Si₂WGeO₈ (space group #121)
functional: PBE0@PBE
calculated band gap: 2.75 eV